1. B diffusion along the coincidence interface of Ir(111) with Ti-terminated TiN(111), matched at 16:13 surface cells, rotated by 13.9°, TiN strained by 0.8% and 0.8%: DFT (PBEsol) (remark: the same calculation in r2SCAN missed its lab check; an idealized interface) diffusion barrier of interstitial B along [-101] 2.41 eV, diffusion barrier of interstitial B along [1-21] 2.41 eV
2. B diffusing along the Rh(111)/TiN(111) CSL interface (N termination), coincidence-site match of 16:13 surface cells, θ = 13.9°, TiN strain -0.4%, -0.4%: DFT (PBEsol) (remark: the same calculation in r2SCAN missed its lab check; an idealized interface) diffusion barrier of interstitial B along [-101] 1.48 eV, diffusion barrier of interstitial B along [1-21] 1.48 eV